Calculations on Y₂MgPd₂ (space group P4/mbm) with r2SCAN meta-GGA yield an optical absorption per unit volume of a small spherical particle in water between 400 and 700 nm of 23 μm²/μm³ and an optical absorption per unit volume of a small spherical particle in water between 700 and 1350 nm of 5.4 μm²/μm³.

With r2SCAN meta-GGA, we obtain for Sc₃IrO (space group Pm3̄m) a reflectivity (450 nm) of 50 %, a reflectivity (550 nm) of 44 %, a reflectivity (633 nm) of 46 % and a reflectivity (650 nm) of 45 %.

Calculations on Pd₃Pt₂Cu₃ (space group Immm) with r2SCAN meta-GGA yield a plasma frequency of 5.25 eV, an RMS Fermi velocity of 4.71 ×10⁵ m/s, an interconnect figure of merit ρλ of 10.1 ×10⁻¹⁶ Ω m², a minimum unscreened plasma frequency of 4.69 eV, a maximum plasma energy ħω_p of 5.86 eV and a resistivity scaling figure of merit ρλ for the best axis of 9.06 ×10⁻¹⁶ Ω m².

With r2SCAN+rVV10, we obtain for K₄Os₂OCl₁₀ (space group I4/mmm) an average QTAIM atomic volume of K of 20.5 Å^3, an average QTAIM atomic volume of Os of 13.4 Å^3, an average QTAIM atomic volume of O of 11.8 Å^3 and an average QTAIM atomic volume of Cl of 29.0 Å^3.

Calculations on Fr₂AuCl₅ (space group I4mm) with r2SCAN meta-GGA yield a r2SCAN-calculated gap in the absence of spin-orbit effects of 1.01 eV.

With r2SCAN meta-GGA, we obtain for Zr₆RhZn (space group R3̄) a shortest Zr–Zr bond length of 2.72 Å, a distance between the nearest zirconium and rhodium atoms of 2.82 Å and a distance between the nearest zirconium and zinc atoms of 3.02 Å.

With r2SCAN meta-GGA, we obtain for TiFeSi2 (space group Pbam) a product of resistivity and electron mean free path along the least favourable axis of 64.1 ×10⁻¹⁶ Ω m².

With r2SCAN shifted to the HSE06 gap, we obtain for Ca₆InN₅ (space group P6₃/mcm) a n(E ⊥ c) at 589 nm of 2.66 and a refractive index nc at 589 nm of 2.47.

Calculations on Tl₂MgGeCl₆ (space group R3̄) with r2SCAN+rVV10 yield a ΔE(VB1–VB2) of 0.63 eV.

With r2SCAN meta-GGA, we obtain for Ti2PdC (space group R-3m) an optical dielectric constant (real part, 633 nm) of 3.4 and an optical dielectric constant (imaginary part, 633 nm) of 14.

With r2SCAN meta-GGA, we obtain for Mo₂Pd₃Pt₄ (space group C2/m) a C46 of -2.0 GPa.

With r2SCAN meta-GGA, we obtain for Rb₃Ba₂NpO₆ (space group C2/m) a C44 of 16.2 GPa, a C55 of 23.3 GPa, a C66 of 31.2 GPa, a C15 of 1.7 GPa, a C25 of -1.1 GPa and a C35 of -0.6 GPa.